Calculated properties

BaPd$_8$P$_4$ in I4/m by r²SCAN → Ba 5d PDOS at E$_F$ (states/eV/Ba atom) 0.31, Pd 4d PDOS at E$_F$ (states/eV/Pd atom) 0.29, P 3p PDOS at E$_F$ (states/eV/P atom) 0.45
Y$_5$PtAg$_4$ in P4/mmm by r²SCAN → Y 4d PDOS at E$_F$ (states/eV/Y atom) 0.77, Pt 5d PDOS at E$_F$ (states/eV/Pt atom) 0.22, Ag 4d PDOS at E$_F$ (states/eV/Ag atom) 0.061
FePd$_3$ in I4/mmm by r²SCAN → Fe 3d PDOS at E$_F$ (states/eV/Fe atom) 0.33, Pd 4d PDOS at E$_F$ (states/eV/Pd atom) 0.35
SrLa2Zn6 in P6/mmm by r²SCAN → Sr 4d PDOS at E$_F$ (states/eV/Sr atom) 0.89, La 5d PDOS at E$_F$ (states/eV/La atom) 1.56, La 4f PDOS at E$_F$ (states/eV/La atom) 0.16, Zn 3d PDOS at E$_F$ (states/eV/Zn atom) 0.009
TaRh8 in I4/mmm by r²SCAN → Ta 5d PDOS at E$_F$ (states/eV/Ta atom) 0.34, Rh 4d PDOS at E$_F$ (states/eV/Rh atom) 0.95
MoCr$_2$B$_4$ in Immm by r²SCAN → Mo 4d PDOS at E$_F$ (states/eV/Mo atom) 0.50, Cr 3d PDOS at E$_F$ (states/eV/Cr atom) 0.71, B 2p PDOS at E$_F$ (states/eV/B atom) 0.082
Bi2PdO4 in I4cm by r²SCAN → Bi 6s PDOS at E$_F$ (states/eV/Bi atom) 0.004, Bi 6p PDOS at E$_F$ (states/eV/Bi atom) 0.075, Pd 4d PDOS at E$_F$ (states/eV/Pd atom) 0.54, O 2p PDOS at E$_F$ (states/eV/O atom) 0.048
Ba$_2$CuAsP in Cmc2$_1$ by r²SCAN+rVV10 → Ba 5d PDOS at E$_F$ (states/eV/Ba atom) 0.23, Cu 3d PDOS at E$_F$ (states/eV/Cu atom) 0.38, As 4s PDOS at E$_F$ (states/eV/As atom) 0.018, As 4p PDOS at E$_F$ (states/eV/As atom) 0.90, P 3p PDOS at E$_F$ (states/eV/P atom) 0.66
Ba6Sb3O2 in I4/mmm by r²SCAN+rVV10 → Ba 5d PDOS at E$_F$ (states/eV/Ba atom) 0.18, Sb 5s PDOS at E$_F$ (states/eV/Sb atom) 0.003, Sb 5p PDOS at E$_F$ (states/eV/Sb atom) 1.58, O 2p PDOS at E$_F$ (states/eV/O atom) 0.055
Ag10In3 in P63/m by r²SCAN → Ag 4d PDOS at E$_F$ (states/eV/Ag atom) 0.050, In 5s PDOS at E$_F$ (states/eV/In atom) 0.11, In 5p PDOS at E$_F$ (states/eV/In atom) 0.57
ZnIn$_6$Ga in Amm2 by r²SCAN → Zn 3d PDOS at E$_F$ (states/eV/Zn atom) 0.007, In 5s PDOS at E$_F$ (states/eV/In atom) 0.13, In 5p PDOS at E$_F$ (states/eV/In atom) 0.29, Ga 4s PDOS at E$_F$ (states/eV/Ga atom) 0.11, Ga 4p PDOS at E$_F$ (states/eV/Ga atom) 0.37
Pt$_8$SiB$_2$ in C2/m by r²SCAN → Pt 5d PDOS at E$_F$ (states/eV/Pt atom) 0.31, Si 3p PDOS at E$_F$ (states/eV/Si atom) 0.16, B 2p PDOS at E$_F$ (states/eV/B atom) 0.12
MgIn$_2$Ga$_4$ in Cmmm by r²SCAN → In 5s PDOS at E$_F$ (states/eV/In atom) 0.098, In 5p PDOS at E$_F$ (states/eV/In atom) 0.27, Ga 4s PDOS at E$_F$ (states/eV/Ga atom) 0.11, Ga 4p PDOS at E$_F$ (states/eV/Ga atom) 0.29
NaEuVO4 in Cmcm by r²SCAN → Eu 5d PDOS at E$_F$ (states/eV/Eu atom) 0.003, Eu 4f PDOS at E$_F$ (states/eV/Eu atom) 0.70, V 3d PDOS at E$_F$ (states/eV/V atom) 0.021, O 2p PDOS at E$_F$ (states/eV/O atom) 0.005
V2PdPt in P4/mmm by r²SCAN → V 3d PDOS at E$_F$ (states/eV/V atom) 1.27, Pd 4d PDOS at E$_F$ (states/eV/Pd atom) 0.44, Pt 5d PDOS at E$_F$ (states/eV/Pt atom) 0.38
La$_2$Pd$_3$Al$_9$ in Cmcm by r²SCAN → La 5d PDOS at E$_F$ (states/eV/La atom) 0.97, La 4f PDOS at E$_F$ (states/eV/La atom) 0.090, Pd 4d PDOS at E$_F$ (states/eV/Pd atom) 0.28, Al 3p PDOS at E$_F$ (states/eV/Al atom) 0.21
Sn4SbTeSe2 in P2/m by r²SCAN+rVV10 → Sn 5s PDOS at E$_F$ (states/eV/Sn atom) 0.17, Sn 5p PDOS at E$_F$ (states/eV/Sn atom) 0.19, Sb 5s PDOS at E$_F$ (states/eV/Sb atom) 0.020, Sb 5p PDOS at E$_F$ (states/eV/Sb atom) 0.57, Te 5s PDOS at E$_F$ (states/eV/Te atom) 0.013, Te 5p PDOS at E$_F$ (states/eV/Te atom) 0.20
Sr$_2$Ca$_3$Au$_2$ in C2/m by r²SCAN → Sr 4d PDOS at E$_F$ (states/eV/Sr atom) 0.82, Ca 3d PDOS at E$_F$ (states/eV/Ca atom) 0.53, Au 5d PDOS at E$_F$ (states/eV/Au atom) 0.036
La3Fe2Al3 in C2/m by r²SCAN → La 5d PDOS at E$_F$ (states/eV/La atom) 0.59, La 4f PDOS at E$_F$ (states/eV/La atom) 0.077, Fe 3d PDOS at E$_F$ (states/eV/Fe atom) 0.55, Al 3p PDOS at E$_F$ (states/eV/Al atom) 0.34
Fe$_{13}$Ni$_3$ in Amm2 by r²SCAN → Fe 3d PDOS at E$_F$ (states/eV/Fe atom) 0.49, Ni 3d PDOS at E$_F$ (states/eV/Ni atom) 0.94
Ti$_8$CN$_4$ in R$\bar{3}$m by r²SCAN → Ti 3d PDOS at E$_F$ (states/eV/Ti atom) 0.78, C 2p PDOS at E$_F$ (states/eV/C atom) 0.058, N 2p PDOS at E$_F$ (states/eV/N atom) 0.060
HfPd9Sb2 in P4/mmm by r²SCAN → Hf 5d PDOS at E$_F$ (states/eV/Hf atom) 0.39, Pd 4d PDOS at E$_F$ (states/eV/Pd atom) 0.36, Sb 5s PDOS at E$_F$ (states/eV/Sb atom) 0.037, Sb 5p PDOS at E$_F$ (states/eV/Sb atom) 0.97
CaRhAlSi$_2$ in I$\bar{4}$m2 by r²SCAN → Ca 3d PDOS at E$_F$ (states/eV/Ca atom) 0.22, Rh 4d PDOS at E$_F$ (states/eV/Rh atom) 0.40, Al 3p PDOS at E$_F$ (states/eV/Al atom) 0.091, Si 3p PDOS at E$_F$ (states/eV/Si atom) 0.20
Cr$_2$MnCo$_5$ in I4/mmm by r²SCAN → Cr 3d PDOS at E$_F$ (states/eV/Cr atom) 0.62, Mn 3d PDOS at E$_F$ (states/eV/Mn atom) 0.50, Co 3d PDOS at E$_F$ (states/eV/Co atom) 0.85
Sc$_4$RhPt$_2$Ag in R$\bar{3}$m by r²SCAN → Sc 3d PDOS at E$_F$ (states/eV/Sc atom) 0.45, Rh 4d PDOS at E$_F$ (states/eV/Rh atom) 0.33, Pt 5d PDOS at E$_F$ (states/eV/Pt atom) 0.23, Ag 4d PDOS at E$_F$ (states/eV/Ag atom) 0.046
Ag$_3$CrBr$_2$F$_6$ in P$\bar{1}$ by r²SCAN+U → Ag 4d PDOS at E$_F$ (states/eV/Ag atom) 0.44, Cr 3d PDOS at E$_F$ (states/eV/Cr atom) 0.22, Br 4p PDOS at E$_F$ (states/eV/Br atom) 0.65, F 2p PDOS at E$_F$ (states/eV/F atom) 0.059
Tl$_3$CrSb$_2$Te$_6$ in C2/m by r²SCAN+rVV10 → Tl 6s PDOS at E$_F$ (states/eV/Tl atom) 0.006, Tl 6p PDOS at E$_F$ (states/eV/Tl atom) 0.018, Cr 3d PDOS at E$_F$ (states/eV/Cr atom) 0.11, Sb 5s PDOS at E$_F$ (states/eV/Sb atom) 0.001, Sb 5p PDOS at E$_F$ (states/eV/Sb atom) 0.013, Te 5s PDOS at E$_F$ (states/eV/Te atom) 0.004
MgSi in P$\bar{1}$ by r²SCAN → Si 3p PDOS at E$_F$ (states/eV/Si atom) 0.24
Sr2GaSbAs in P21/m by r²SCAN+rVV10 → As 4p PDOS at E$_F$ (states/eV/As atom) 0.22
CsPdPu2S4 in Cmcm by r²SCAN → Pd 4d PDOS at E$_F$ (states/eV/Pd atom) 0.60, Pu 6d PDOS at E$_F$ (states/eV/Pu atom) 0.070, Pu 5f PDOS at E$_F$ (states/eV/Pu atom) 1.46, S 3p PDOS at E$_F$ (states/eV/S atom) 0.16
Rh$_6$CuZn in C2/m by r²SCAN → Rh 4d PDOS at E$_F$ (states/eV/Rh atom) 0.91, Cu 3d PDOS at E$_F$ (states/eV/Cu atom) 0.36, Zn 3d PDOS at E$_F$ (states/eV/Zn atom) 0.021
Rh$_2$Pt$_2$Zn in C2/m by r²SCAN → Rh 4d PDOS at E$_F$ (states/eV/Rh atom) 1.33, Pt 5d PDOS at E$_F$ (states/eV/Pt atom) 0.71, Zn 3d PDOS at E$_F$ (states/eV/Zn atom) 0.017